Computed values

cleavage of hydrogen from surface-bound CHCHC, with CHCC and H both staying adsorbed, on Al$_3$Ta(110) terminated by aluminum by harmonic transition-state theory on optB88-vdW//rev-vdW-DF2 (remark: the same calculation in rev-vdW-DF2 missed its lab check on barriers) → 200 °C forward rate constant, log10(k/s⁻¹) -3.6, 300 °C forward rate constant, log10(k/s⁻¹) -0.7, 400 °C forward rate constant, log10(k/s⁻¹) 1.4, log10 of the reverse rate constant in s⁻¹ at 300 °C, per site at unit coverages 1.1
fluorinated wurtzite ZnO(0001), with 5.6 bridging F per nm², etch step *ZnF + HCl(g) → *ZnF-Cl + H (on 1 F) (HCl splitting its H-Cl bond), at a site with one O that starts bonded to Zn at 1.94, Zn at 2.01, Zn at 2.04 and Zn at 2.05 Å, 1.08 nm² cell by RPBE//r2SCAN+rVV10 (remark: not checked against measurements; other bonds change too; the polar slab has an unscreened field) → energy of the same dissociation (from the separated reactants to its lowest product found, which may be bonded otherwise than in the equation) -0.66 eV
ZrB$_2$ (P6/mmm), AlB2-type structure, in shear on (10-11) along [-12-10], other stresses relaxed by r²SCAN → shear modulus G at small strain 259 GPa
HfO$_2$:(La,Nb) in the polar Pca2₁ phase, on 3.12% and 3.12% of cation sites respectively, stress-free, one quasi-random Hf30LaNbO64 cell, uniform polarization reversal with the polar and spacer layers swapping roles by r²SCAN (remark: not checked against measurements) → energy difference between the reversed and initial states at fixed dopant positions 0.9 meV per formula unit, c-axis spontaneous polarization, half the polarization change on switching 51.1 μC/cm²
bare TiN(100) surface, reaction Ru(tmm)(CO)3 → Ru(tmm)(CO)2* + CO* (Ru(tmm)(CO)3 = tricarbonyl(trimethylenemethane)ruthenium) at a full inhibitor layer of CF3COOH (bound by CF3COOH → C2O2F3* + ½ H2; 5.6 per nm²), 1.78 nm² cell, gas at 10 Pa by transition-state theory on r2SCAN+rVV10 (remark: not checked against measurements; from a constrained structure, not a true saddle; with estimated vibrations) → log10 of the reactive sticking probability at 250 °C -58.4
gaseous InMeEt, name: ethyl(methyl)indium by B2GP-PLYP-D3(BJ)//ωB97X-D3(BJ) (remark: not checked against measurements) → first vertical ionization energy 6.64 eV, adiabatic ionization energy 5.71 eV, vertical electron affinity 0.79 eV, EA_ad 1.24 eV, VDE (anion) 1.46 eV
decomposition of adsorbed CH$_3$C to adsorbed CH$_3$ and adsorbed atomic carbon on the Ru(10$\bar{1}$1) surface by r2SCAN+rVV10//rev-vdW-DF2 (remark: the same calculation in rev-vdW-DF2 missed its lab check) → E$_a$ from the adsorbed reactant 1.32 eV
cyclo[CH(O)CHCH$_2$CHCHCH]* + * → cyclo[CCH(O)CHCHCHCH$_2$]* + H* over Rh(211) by rev-vdW-DF2 → d$_{TS}$(C-H), breaking bond 1.49 angstrom, imaginary frequency of the transition state (magnitude, rigid slab) 698 cm-1, net QTAIM charge on the adsorbate in the transition state -0.72 e, ZPE correction to the forward barrier -0.15 eV
gaseous FeI(CO)2, name: dicarbonyliodoiron by ωB97X-D3(BJ) → zero-point vibrational energy (ZPVE) 0.419 eV, harmonic frequency of the softest vibrational mode 40 cm-1, highest vibrational frequency in the harmonic approximation 2218 cm-1
bare AlN(10$\bar{1}$0) surface, Si atom (in C3H9Si; bonded to 3 C, and to N of the surface) of the adsorbed product of the step SiMe3(NMe2) → SiMe3* + NMe2*, coverage 1.08 per nm² by PBEsol ΔSCF on r2SCAN+rVV10 geometries (remark: not checked against measurements; the product may have lower forms) → Si 2p3/2 core-electron binding energy shift (ΔCEBE) from Si attached to N and 3 C in an isolated Me3SiNMe2 molecule -0.14 eV
Ge(111), with one H on each top Ge atom, etch step (*Ge)3GeH + HCl(g) → (*Ge)3GeCl + H2(g) (HCl replacing H), 1.25 nm² cell by HSE06-D3(BJ)//r2SCAN+rVV10 (remark: r2SCAN+rVV10 missed its lab check on barriers) → activation energy E$_a$ with respect to the adsorbed reactant state 1.28 eV, transition state energy E$_{TS}$ referenced to the free reactants 1.10 eV, ΔE‡_rev (adsorbed products → TS) 1.85 eV, ΔE$_{overall}$ (maximum of later-state minus earlier-state energy, incl. desorption) 1.28 eV
ligand exchange [Zr(OH)$_4$(H$_2$O)$_2$] + CH$_3$O$_3$S⁻ + H⁺ → [Zr(CH$_3$O$_3$S)(OH)$_3$(H$_2$O)$_2$] + H$_2$O in water, ligand, in any protonation state: methanesulfonate by r2SCAN-D4/SMD//B3LYP-D4 with 12 explicit outer waters (remark: not checked against measurements, and ωB97M-V/SMD's mean absolute error on binding constants is 1.8 log units) → log_10 K (25 °C) 2.8
methylated amorphous SiO2 (a model of SiOCH), with 2.8 Si-CH3 and 1.4 OH per nm², reaction O-H* + Mo(cht)(CO)3 → O-Mo(CO)3(cht·H)* (Mo(cht)(CO)3 = tricarbonyl(cycloheptatriene)molybdenum), 1.45 nm² cell, gas at 10 Pa by transition-state theory on HSE06-D3(BJ)//r2SCAN+rVV10 (remark: r2SCAN+rVV10 missed its lab check on sticking probabilities; a lower path may exist; a structure isn't fully relaxed; one patch of a glass that a learned potential made; the slab may have a lower form) → activation energy of the reaction from the adsorbed state, from the local Arrhenius slope at 250 °C 0.89 eV, log k (base 10, k in s⁻¹) for the surface reaction from the adsorbed state at 250 °C 3.4, log10(k_−1/s⁻¹) for the reverse step at 250 °C 6.5, log10 of the one-way (forward) rate per site in s⁻¹ at 250 °C, with no reverse reaction -3.4
MgCl$_2$ surface with (10$\bar{1}$4) orientation, reaction Mg* + Cl* + HI(g) → MgI* + HCl(g) at a top Mg atom (originally bonded to 5 Cl), 1.56 nm² cell by ωB97M-V//r2SCAN+rVV10 (remark: not checked against measurements) → ΔE of ligand uptake 0.09 eV
AlTiN$_2$ (I4$_1$/amd), Mn on the Ti site (Mn$_{\mathrm{Ti}}$), an ordered alloy by PBEsol on r2SCAN geometries → Mn magnetic moment 2.29 μ_B
fluorinated anatase TiO$_2$ (101) slab with 10.3 F atoms per square nanometre, reaction TiCl2* + 2 F* → Ti vacancy + TiF2Cl2(g) at a top Ti atom (originally bonded to 4 O and 2 F), 1.16 nm² cell by rev-vdW-DF2//r2SCAN+rVV10 (remark: not checked against measurements; a state may be metastable) → desorption energy of the volatile etch product 2.81 eV